Computed values

MACE-MPA-0+D3(BJ) (machine-learned potential) gives strontium pyroantimonate (Cmcm) a shear modulus (Hill average) of 66.03 GPa, a Young's modulus (Hill average) of 167.4 GPa, a Poisson's ratio (Hill average) of 0.268, a longitudinal speed of sound in a polycrystal of 6.104 km/s, a transverse speed of sound in a polycrystal of 3.439 km/s and an elastic Debye temperature of 468.7 K. HSE06+D3(BJ) gives C10Br22 (P-1) (remark: doubtful: the cells may differ in a second way, such as a distortion that only some of them made, so their differences needn't come from the stated change) a shear modulus (Hill average) of 5.21 GPa and a Young's modulus (Hill average) of 13.52 GPa.